Simulation summary

With PBE+D3(BJ), we obtain for Hf3V2S2Se8 in P3m1 (+1.6% [1-100] uniaxial strain) a volume of 21.7 Å³ per atom.

Calculations on CoAuSn8 in C222 with GGA-PBEsol yield a volume of 23.1 Å³ per atom.